- CoNiAs2 (space group #164): vdW-DF-C09 (remark: doubtful: it includes the strain energy of another functional's geometry) E_f -0.21 eV per atom
- K6NbSbSe8 (space group R3): PBEsol E_f -0.95 eV per atom
- C40 NbSi2: PBE (remark: doubtful: it includes the strain energy of another functional's geometry) E_f -0.56 eV per atom; vs measured: formation enthalpy = -138 kJ/mol (298 K)
- ZrSn3S8 (space group #166): PBEsol E_f -0.66 eV per atom
- LaMn2Si2 (space group #139): revPBE (remark: doubtful: it includes the strain energy of another functional's geometry) E_f -0.53 eV per atom
- Y2HfZrO7 (space group #74): PBE E_f -3.54 eV per atom
- Pb2SSe (space group R-3m): WC (remark: doubtful: it includes the strain energy of another functional's geometry) E_f -0.54 eV per atom
- Rb2KAuO (space group #123): MACE-MPA-0 (machine-learned potential) E_f -0.76 eV per atom
- HfSn2GeO8 (space group #10): LDA (remark: doubtful: it includes the strain energy of another functional's geometry) E_f -2.45 eV per atom
- TaGe2 (space group #70): PBEsol E_f -0.28 eV per atom
- Nb2As3P (space group #12): PBE E_f -0.58 eV per atom
- NbSb2O7F (space group #65): PBE E_f -1.72 eV per atom
- Ti2AlC MAX phase (space group #194): PBE E_f -0.75 eV per atom
- SnGe2Si5 (space group #38): PBEsol E_f 0.07 eV per atom
- Ge4SSe2Te (space group Pm): MS2 (remark: doubtful: it includes the strain energy of another functional's geometry) E_f -0.15 eV per atom
- tetragonal BiOCl (space group P4/nmm): MACE-MPA-0+D3(BJ) (machine-learned potential) E_f -1.55 eV per atom; vs measured: formation enthalpy = -87.7 kcal/mol (298 K)
- orthorhombic MgSiN2: AM05 (remark: doubtful: it includes the strain energy of another functional's geometry) E_f -1.19 eV per atom
- InGaSSe (space group P-3m1), sheet, 1 layer: PBE+D3(BJ) E_f -0.50 eV per atom
- MoTe2 (space group P21/m), sheet, 1 layer: PBE+rVV10L (remark: doubtful: it includes the strain energy of another functional's geometry) E_f -0.17 eV per atom
- CsBa2 (space group #194): MACE-MPA-0 (machine-learned potential) E_f 0.18 eV per atom
- InGaSb2 (space group C222): PBE E_f 0.03 eV per atom
- PdAsP (space group #9): LDA E_f -0.38 eV per atom
- MoCoNiSi3 (space group #160): PBE (remark: doubtful: it includes the strain energy of another functional's geometry) E_f -0.22 eV per atom
- spinel GeFe2O4: SCAN (remark: doubtful: it includes the strain energy of another functional's geometry) E_f -1.59 eV per atom